aluminum nitride (AlN), manganese interstitial | DD-RSH-CAM | (0/-) level relative to the valence band maximum: 6.19 eV | (0/-) level's depth below the conduction band minimum: 0.28 eV